Simulation summary

DFT-PBEsol predicts that the neutral S vacancy in hexagonal Ti4GaC2S in P-6m2 (32-atom cell, μi = μi(pure element)) has a formation energy of 3.7 eV. DFT (LDA) predicts that tetragonal USbS(1 0 0) surface in P4/nmm (slab thickness = 6.0 Å) (remark: doubtful: it includes the strain energy of another functional's geometry) has a surface energy of 1.0 J/m². PET-OMAD-S (machine-learned potential) gives a neutral P interstitial in Ta2O5 in Cmmm (28-atom cell, from the pure elements) a formation energy of 2.3 eV. DFT-r2SCAN gives orthorhombic Sc2Co3RhSn2 intermetallic in Fmmm a mean distance from Rh to its 8 nearest neighbours of 2.722 Å. optB88-vdW predicts that the (1 0 0) surface of monoclinic Ru2Rh3Pt4 intermetallic in C2/m (slab thickness = 5.5 Å) has a density of states within about 0.2 eV of the Fermi level of 1.483 states/eV per atom. r2SCAN+rVV10 gives a neutral Co vacancy in FrCoF3 in P63/mmc (30-atom cell, from the pure elements) (remark: doubtful: the run may have ended in a false, metastable or unconverged electronic or spin state) a formation energy of 1.4 eV. DFT-r2SCAN predicts that Cu replacing Ni in cubic rubidium cadmium nickel fluoride (Rb2CdNiF6) in Fm-3m (1/4 substitution) (remark: not the ground state) has a net spin moment of the cell of 7 μB and a largest spin moment on one atom of 1.754 μB. DFT-PBEsol predicts that hexagonal Sc4ZnC2Bi in P-6m2 has an elastic constant C33 of 128.4 GPa, an elastic constant C44 of 28.58 GPa, a Poisson's ratio (Hill average) of 0.285, a longitudinal speed of sound in a polycrystal of 5.082 km/s, a transverse speed of sound in a polycrystal of 2.785 km/s and an elastic Debye temperature of 355.6 K. DFT-HSE06 predicts that the (11-20) surface of rhombohedral yttrium nickel zinc oxide (Y2NiZnO6) in R-3 (slab thickness = 10.9 Å) has a mean distance to the nearest neighbour of 1.932 Å, a distance between the film's outermost nuclei of 10.07 Å and a shortest distance between two atoms of 1.769 Å. DFT-PBEsol predicts that a (11-20) slab of Ag3Al intermetallic (approx. thickness 9 Å, Mg instead of the outermost Ag) has a mean distance to the nearest neighbour of 2.688 Å, a height between the outermost atoms of 7.307 Å and a distance from a replaced site to the nearest atom of the rest of the film of 2.695 Å. DFT-r2SCAN gives the (1 0 0) surface of tetragonal strontium niobium oxide (Sr2NbO4) in I4/mmm (slab thickness = 8.0 Å) a surface energy of 1.0 J/m². DFT-HSE06 predicts that Pb replacing As in orthorhombic strontium palladium tin arsenide (SrPd2SnAs) in Cmme (1/6 substitution) has a density of states within about 0.4 eV of the Fermi level of 0.375 states/eV per atom. DFT-r2SCAN predicts that the (11-20) surface of Pt7Ni2 in P-31m (9.4 Å film) has a surface energy of 2.0 J/m². PET-OMAD-S (machine-learned potential) predicts that Sr3Tl6As4P2 in P-1 has a shear modulus (Hill average) of 23.32 GPa, a Young's modulus (Hill average) of 59.01 GPa, a highest zone-centre vibration of the computed cell of 246.5 cm⁻¹, an energy of mixing from SrTl2As2 and SrTl2P2 in the R-3m structure of 0.825 meV/atom, a Poisson's ratio (Hill average) of 0.265 and a longitudinal speed of sound in a polycrystal of 3.194 km/s. DFT-r2SCAN gives neutral H in an interstitial position in tetragonal rubidium sodium scandium bromide (Rb2NaScBr6) in I4/m (30-atom cell, μi = μi(pure element)) a formation energy of 2.3 eV. DFT-PBEsol predicts that Ti replacing Nb in β-diniobium carbide (1/18 substitution) has a substitution energy of -0.1 eV. HISS gives a (100) slab of Ti2Pd2Ag intermetallic (around 15 Å in thickness, indices relative to the ordered structure's axes) a computed band gap of 0.0 eV. DFT-HSE06 predicts that Sc replacing Ti in orthorhombic TiSiC2 in Pmc21 (1/8 substitution) has a computed widest gap near the Fermi level of 0.384 eV and a computed gap between filled and empty levels of 0.000 eV. DFT-PBEsol predicts that the (0 0 1) surface of orthorhombic potassium lithium oxide (KLiO) in Cmce (slab thickness = 6.4 Å) has an ionization energy of 3.7 eV. BEEF-vdW gives a (101) slab of platinum silicide (approx. thickness 8 Å, Pd instead of the outermost Pt) a work function of 4.8 eV. DFT-r2SCAN predicts that the (11-20) surface of rhombohedral CoPdNi2 intermetallic in R3m (slab thickness = 7.7 Å) has a magnetic moment of 1.0 μB per atom. r2SCAN+D3(BJ) predicts that a neutral Mo antisite on the Ti site in orthorhombic TiMo3S6Se2 in Pmm2 (48-atom simulation cell) has a mean outward shift of the defect site's first shell of neighbours of -0.011 Å and a largest shift of a host atom of 0.085 Å. DFT-r2SCAN gives alpha-iron(II) molybdate a density of states within about 0.4 eV of the Fermi level of 0.299 states/eV per atom, a spin polarisation near the Fermi level of -99.67 % and a largest spin moment on one atom of 3.654 μB. MS-B86bl predicts that Al replacing As (next to 6 Os and 3 Zr) in trigonal zirconium osmium arsenide (ZrOsAs) in P31m (1/9 substitution) (remark: doubtful: the cells may differ in a second way, such as a distortion that only some of them made, so their differences needn't come from the stated change) has a density of states within about 0.4 eV of the Fermi level of 0.436 states/eV per atom. As measured, Pt (Fm-3m) has a mean surface energy of 2.28 J/m² (polycrystal). SevenNet-l3i5 (machine-learned potential) predicts that tetragonal platinum(1 1 0) surface in I4/mmm (slab thickness = 11.9 Å) has a surface energy of 1.3 J/m². r2SCAN+rVV10 gives the (11-20) surface of trigonal rubidium nickel indium chloride (RbNiInCl6) in P312 (slab thickness = 9.5 Å) (remark: doubtful: it includes the strain energy of another functional's geometry) a surface energy of 0.3 J/m². DFT-HSE06 predicts that neutral O in an interstitial position in epsilon carbide (Fe3C) (24-atom simulation cell) has a density of states within about 0.4 eV of the Fermi level of 0.325 states/eV per atom, a spin polarisation near the Fermi level of -41.53 %, a net spin moment of the cell of 47.57 μB and a largest spin moment on one atom of 2.864 μB. PET-OMAD-S (machine-learned potential) predicts that Ge replacing Te in skippenite (Bi2Se2Te) in R-3m (1/7 substitution) (remark: doubtful: it includes the strain energy of another functional's geometry) has a substitution energy of 1.8 eV. DFT (LDA) predicts that the (11-20) surface of hexagonal titanium nickel gallium nitride (Ti4NiGaN2) in P-6m2 (slab thickness = 5.9 Å) has a density of states within about 0.2 eV of the Fermi level of 0.688 states/eV per atom. DFT (LDA) predicts that B replacing C (site 1 of 3) in monoclinic zirconium carbide (Zr6C5) in C2/m (1/15 substitution) (remark: doubtful: it includes the strain energy of another functional's geometry) has a substitution energy of 1.2 eV. DFT-PBEsol gives the (101) surface of V3B2 in P4/mbm (7.9 Å film) a work function of 4.0 eV. DFT-HSE06 gives a neutral Ru vacancy in Ta3Ru2Al in P4/mmm (24-atom cell) a density of states within about 0.4 eV of the Fermi level of 0.517 states/eV per atom.